Calculated properties

formula  symmetry  case  theory  remark  formation energy E_f [eV]
Hf2PtSe3Te3  -  neutral Te vacancy (site 1 of 3) in a sheet, 27-atom cell, μi = μi(pure element)  LDA  doubtful: it includes the strain energy of another functional's geometry  1.16
ordered In0.875Al0.125  #225  neutral In vacancy (next to 12 In), in the aluminum-rich limit, using a cell of 32 atoms  r2SCAN+SOC  doubtful  -0.13
Hf3S2SeTe3  -  neutral Se-on-Te antisite in a sheet, 36-atom cell, from the pure elements  HSE06  doubtful: it includes the strain energy of another functional's geometry  -0.82
Zr3SnTe8  #186  neutral Te vacancy (site 4 of 4), 24-atom cell, μi = μi(pure element)  PET-OMat-S (machine-learned potential)  -  1.34
Ag5InF8  #82  neutral O interstitial defect, 28-atom cell, μi = μi(pure element)  SevenNet-0 (machine-learned potential)  -  1.53
ordered In0.5Ga0.25Al0.25P  #38  neutral In vacancy, 32-atom cell, μi = μi(pure element)  PET-OMat-S (machine-learned potential)  -  4.02
LaCoC  P42/mmc  neutral C-on-Co antisite, 24-atom cell, from the pure elements  r²SCAN  doubtful  -0.25
Mg2MnAu9  #123  neutral Au vacancy (site 1 of 4), 24-atom cell, μi = μi(pure element)  PBEsol  -  0.90
K2TiWN4  #82  neutral K vacancy (site 1 of 2), 40-atom cell, μi = μi(pure element)  r²SCAN  -  3.04
Sc5AlN6  #65  neutral Sc vacancy (site 2 of 3), 24-atom cell, μi = μi(pure element)  MS1  doubtful: it includes the strain energy of another functional's geometry  9.36
Ge2Sb4STe7  Cm  neutral Te vacancy (site 4 of 7), 42-atom cell, from the pure elements  PET-MAD-S 1.6 (machine-learned potential)  doubtful: it includes the strain energy of another functional's geometry  1.42
Y2Sc3InN6  Pm  neutral Sc vacancy (site 1 of 3), 24-atom cell, from the pure elements  r²SCAN  -  9.52
Ag5Al  #65  neutral Ag vacancy (site 1 of 3), in the silver-rich limit, using a cell of 36 atoms  AM05  doubtful: it includes the strain energy of another functional's geometry  1.10
AgInSe2O8  #12  neutral O vacancy (site 1 of 3), 36-atom cell, μi = μi(pure element)  r²SCAN  -  1.18
HgTeSe2  #12  neutral Te-on-Hg antisite, 36-atom cell, μi = μi(pure element)  r2SCAN+D3(BJ)  doubtful  1.14
TiTaMo2  #99  neutral Mo-on-Ti antisite, 32-atom cell, μi = μi(pure element)  PBEsol  -  -0.37
In2SbBi  #122  neutral Bi vacancy, 32-atom cell, μi = μi(pure element)  PBEsol  doubtful  1.88
MnFe6Ga6  #71  neutral Ga vacancy (10-fold site), 26-atom cell, μi = μi(pure element)  r²SCAN  -  1.52
CaRuFeP2  #119  neutral Fe self-interstitial, 25-atom cell, μi = μi(pure element)  SevenNet-0 (machine-learned potential)  -  2.07
Pd4Au  #71  neutral Pd vacancy (next to 1 Au and 11 Pd), in the palladium-rich limit, using a cell of 35 atoms  HSE06  doubtful: it includes the strain energy of another functional's geometry  1.19
Zr4InN  P2/m  neutral N vacancy, 24-atom cell, from the pure elements  PET-MAD-S 1.6 (machine-learned potential)  -  4.32
Cd7Se5Te2  #119  neutral Te vacancy, 28-atom cell, μi = μi(pure element)  vdW-DF-cx  doubtful: it includes the strain energy of another functional's geometry  2.54
Sr2MgPd4Sb3  #115  neutral Sb vacancy (4-fold site), 30-atom cell, μi = μi(pure element)  HSE06  doubtful: it includes the strain energy of another functional's geometry  3.88
ordered HfTaSe3.5Te0.5  #6  neutral Se vacancy (site 3 of 7), 24-atom cell, μi = μi(pure element)  PET-OMAD-S (machine-learned potential)  doubtful: it includes the strain energy of another functional's geometry  2.41
Zr4AlC3  #194  neutral C-on-Al antisite, 48-atom cell, μi = μi(pure element)  PBEsol  -  2.70
Al2GeSiO7  Cc  neutral O vacancy (site 3 of 7), 44-atom cell, from the pure elements  MACE-MPA-0 (machine-learned potential)  -  6.60
LiSc2TaO6  #146  neutral Sc vacancy (site 2 of 2), 70-atom cell, μi = μi(pure element)  r²SCAN  -  14.38
Y4PtAu3  Pmm2  neutral Pt vacancy, 32-atom cell, from the pure elements  PET-OMat-S (machine-learned potential)  -  2.69
Sr3Rh8B6  Fmmm  neutral Rh vacancy (site 1 of 3), 34-atom cell, from the pure elements  PET-OMat-S (machine-learned potential)  -  3.23
ordered Cs0.5Na2.5Bi  #156  neutral Na vacancy (next to 4 Bi, 1 Cs and 6 Na), 32-atom cell, μi = μi(pure element)  PET-OMat-S (machine-learned potential)  -  0.93
NbVFe2  #123  neutral vanadium vacancy, 32-atom cell, μi = μi(pure element)  SevenNet-l3i5 (machine-learned potential)  doubtful: it relaxed to a cell whose proportions differ from the given one's by over 8%  2.26
MgSnS2  #47  neutral S self-interstitial, 24-atom cell, μi = μi(pure element)  MACE-MPA-0 (machine-learned potential)  -  1.45